DFT results

formula	system	functional	remark	result
m-HfO2 (101) slab in vacuum (P21/c, 3 cation layers)	clean surface	r2SCAN+rVV10	not checked against measurements; the film left that phase as it relaxed, and what it became depends on the search	vertical distance from cation layer 1 to cation layer 2, counted from the surface and averaged over the upper and lower faces 1.498 angstrom
Hf(NEtMe)4 adsorbed on amorphous Al2O3 with 7.2 OH per nm²	coverage 0.45 per nm², reacted: HfC12H33N4 (with H from the surface, on O)	ωB97M-V//r2SCAN+rVV10	not checked against measurements; one small patch, and a learned potential made the glass; the surface is metastable, as it has a lower form; other products may be lower	adsorption energy of the reacted state relative to the gas-phase molecule (negative if exothermic) -2.69 eV
Σ31 (651)[-111] symmetric tilt grain boundary in fcc Ir	-	DFT (PBEsol)	not checked against measurements	separation energy 4.82 J/m²
CH2C(O)CHC(CH2)O* + O* → CH2C(O)CHC(CH)O* + OH* step on the (321) surface of Mo	-	harmonic transition-state theory on optB88-vdW//rev-vdW-DF2	the same calculation in rev-vdW-DF2 missed its lab check on barriers	log₁₀(k1/s⁻¹), forward step, per site with θ = 1 for each adsorbed reactant, T = 200 °C 0.2; log₁₀(k1/s⁻¹), forward step, per site with θ = 1 for each adsorbed reactant, T = 300 °C 2.4; log₁₀(k1/s⁻¹), forward step, per site with θ = 1 for each adsorbed reactant, T = 400 °C 4.0; 300 °C reverse rate constant per site at unit coverages, log10(k/s⁻¹) 3.0
the reaction SiHOH* → SiOH* + H* on Ru/Si-terminated CsCl-type RuSi(110)	-	harmonic transition-state theory on optB88-vdW//rev-vdW-DF2	the same calculation in rev-vdW-DF2 missed its lab check on barriers	log10 of the forward rate constant in s⁻¹ at 200 °C 7.2; log10 of the forward rate constant in s⁻¹ at 300 °C 8.2; log10 of the forward rate constant in s⁻¹ at 400 °C 9.0; 300 °C reverse rate constant per site at unit coverages, log10(k/s⁻¹) 7.0
Si(110) surface with H termination	reaction GeCl2(g) + H* → GeHCl2* (insertion in a surface bond) at a surface Si atom, lateral cell area of 1.25 nm²	transition-state theory on rev-vdW-DF2//r2SCAN+rVV10	not checked against measurements	log10 of the number of barrier crossings per second per free site from the gas at 1 Torr, 400 °C -5.6; log10 of the number of barrier crossings per second per free site from the gas at 1 Torr, 600 °C -3.9; log10 of the number of barrier crossings per second per free site from the gas at 1 Torr, 800 °C -2.8; log10 of the number of barrier crossings per second per free site from the gas at 1 Torr, 1000 °C -2.0; log10 k (s⁻¹) for barrier crossing from the adsorbed state, 400 °C 2.4; log10 k (s⁻¹) for barrier crossing from the adsorbed state, 600 °C 4.7
Al vacancy on Al-terminated L10 TiAl(100)	ideal surface with the energetically preferred termination	RPBE	the same calculation in r2SCAN missed its lab check on pure metals' adatoms; uses lower magnetic states in which it wasn't relaxed	migration barrier along [010] 0.91 eV; activation energy Q for [010] diffusion, formation plus migration, at exact stoichiometry and 300 °C 1.77 eV; hopping barrier across [010] 1.70 eV; total activation energy of diffusion (E_form + E_mig), direction perpendicular to [010], stoichiometric crystal at 300 °C 2.56 eV
SiH3(NMe2) adsorbed on Ru(0001), with a full layer of H in fcc hollows	coverage 0.99 per nm², intact	rev-vdW-DF2	-	shortest bond from adsorbate Si to surface Ru 2.40 angstrom
CH2C(O)CHC(CH)O(ads) on I-precovered Rh(111) with an I areal density of 3.0 × 10^14 cm⁻²	lateral cell area: 1.01 nm²	r2SCAN+rVV10//rev-vdW-DF2	the same calculation in rev-vdW-DF2 missed its lab check on clean surfaces; the slab's lower magnetic state isn't used	formation energy relative to CH4(g), H2O(g) and H2(g) 6.16 eV; change in E_ads with respect to the pristine surface (positive = less strongly bound) 0.13 eV
a shorted capacitor of polar (Pca21) Hf0.5Zr0.5O2 (001) between W(110) electrodes	8 cation planes thick, ordered alloy, bcc W strained to fit the film, abrupt single-domain model, polarization counted from cubic fluorite, with 1/2 O removed and 1/2 F added for each outermost cation at its top interface	LDA on r2SCAN+rVV10 geometries	not checked against measurements	ΔΦBn (mean of top and bottom interfaces, up minus down polarization) 0.05 eV; ΔE (Pup state minus P_down state) -0.15 J/m²
amorphous InGaZnO4 with a low mass density of 5.24 g cm⁻³	O atom (bonded to 1 In, 1 Ga and 1 Zn; 2.78 Å from the defect) at an O vacancy holding one H (charge +1; as H on metal; the missing O was bonded to 1 Ga and 2 Zn; nearest metals Ga at 1.6 Å, Zn at 2.0 Å, Zn at 2.1 Å, Zn at 3.4 Å and Ga at 3.6 Å)	LAK on r2SCAN geometries	such values missed their lab check; a learned potential made the glass	nuclear quadrupole coupling constant C_Q of ¹⁷O 4.92 MHz
tetragonal-phase (P4mm) PbTiO3(001) with RuO2-terminated SrRuO3(001) top and bottom contacts shorted together	17 cation planes thick, ending in PbO, cubic perovskite SrRuO3 strained to fit the film, abrupt single-domain model, with Ba in place of all the outermost cations at its top interface, polarized toward the top interface	LDA on r2SCAN+rVV10 geometries	the same calculation in HSE06 missed its lab check; carriers spilled into the film in r2SCAN+rVV10, so barriers and fields reflect a pinned band edge, not the interface	n-type Schottky barrier with polarisation pointing away from the interface 0.81 eV; electron injection barrier at the electrode to which the polarization points -0.30 eV; Φp (P pointing away from the interface) 0.72 eV; Φp (P pointing toward the interface) 1.83 eV
the Σ3 (110)/(114)[1-10] asymmetric tilt grain boundary in bcc Ta	-	DFT (PBEsol)	the same calculation in r2SCAN missed its lab check; may depend on the cell's size	EGB 1.152 J/m²
WO2Cl2_ads + AlH3_ads → AlH3Cl_ads + WO2Cl_ads over W(110)	-	RPBE//rev-vdW-DF2	this method puts whole depositions too far uphill; a pose with a barely broken bond is lower	energy of reaction with all species adsorbed separately -1.04 eV
gas-phase negative-ion formation process SeF + e⁻ → F + Se⁻	-	ωB97M-V//ωB97X-D3(BJ)	not checked against measurements	reaction threshold energy from thermochemistry at 0 K 1.45 eV
α-cristobalite SiO2(101) with 4.9 single silanols per nm²	reaction O-H* + SiH3(NMe2) → O-SiH3* + HNMe2 (first ligand exchange), 1.63 nm² cell	HSE06-D3(BJ)//r2SCAN+rVV10 with a ωB97M-V cluster correction	r2SCAN+rVV10 missed its lab check on barriers	Ea (from the adsorbed state) 0.30 eV; ΔE‡ relative to separated reactants -0.41 eV; E(TS) − E(adsorbed products) 1.01 eV; overall energy barrier including desorption (largest rise from any state to a subsequent one) 0.74 eV
CH3C* adlayer on hexagonal MoSi2(10-11) (Si termination)	lateral cell area: 1.07 nm²	rev-vdW-DF2	not checked against measurements; the surface itself rearranges	mean energy of formation per adsorbate from CH4(g) and H2(g) at 7.5 per nm² 1.87 eV; mean energy of formation per adsorbate from CH4(g) and H2(g) at 8.4 per nm² 1.92 eV; mean energy of formation per adsorbate from CH4(g) and H2(g) at 9.4 per nm² 2.14 eV; mean energy of formation per adsorbate from CH4(g) and H2(g) at 10.3 per nm² 2.33 eV
V_O defect in the interface region of a-HfO2 on a-SiO2	5.5 Å into the amorphous HfO2 from interface 1, total charge 0, reaction: the O vacancy + H2 → 2 H on its cations	r2SCAN + transition-state theory with a kT/h prefactor	one path at one site in one model; not checked against measurements	common logarithm of the zero-point-corrected back-reaction rate in s⁻¹ at 125 °C -15.2; common logarithm of the zero-point-corrected back-reaction rate in s⁻¹ at 400 °C -3.5
(111) surface of TiN with a full NH overlayer where the next nitrogen layer would lie	surface N atom (bonded to H and 3 Ti, and to Ti of the adsorbate; 0.1 Å above the adsorbate-free surface's top heavy atom; one of 2 alike) beside the adsorbed product of the step N-H* + TiCl4 → N-TiCl3* + HCl, coverage = 1.08/nm2	r2SCAN on r2SCAN+rVV10 geometries	an idealized termination; the product may have lower forms	ground-state QTAIM charge of N -1.57 e; Bader charge of N with the core hole (hole charge included) -1.42 e
appearance of Cl⁺ from gaseous TaCl3I under electron impact (co-products: TaCl2I + 2 e⁻)	-	CCSD(T)//ωB97X-D3(BJ)	not checked against measurements; a ground state's spin is unsure	reaction threshold energy from thermochemistry at 0 K 17.29 eV
aqueous-phase hydrolysis of the Si-O linkage by water in the SiF3-OSiF3 cluster representing SiO2	alternative associative route rather than the lowest found, in neat water with 3 additional explicit waters	LC-ωPBE-D3(BJ)/SMD//B3LYP-D4	this method missed its lab check; rough, as a constrained structure stands in for a saddle	Gibbs energy of activation at 25 °C taken as the largest increase from the reactants or any preceding minimum 34.8 kJ mol⁻¹
gaseous GaMe3(NMe3)	name: trimethyl(trimethylamine)gallium	ωB97M-V//ωB97X-D3(BJ)	-	energy of the relaxed cation relative to the cation at the neutral geometry -1.05 eV
the gas-phase dissociation InBr3(OMe2) → InBr2(OMe2) + Br	-	PBE0-D3(BJ)//ωB97X-D3(BJ)	not checked against measurements	BDE at 0 K 3.37 eV
one magnesium atom incorporated on the iridium sublattice of IrSi at 3.5 Å below the silicon-terminated (011) face	lattice parameters b < a < c	rev-vdW-DF2	this method missed its lab check on pure metals	substitutional formation energy E_form (Mg supplied by solid magnesium, Ir removed to solid iridium) 0.50 eV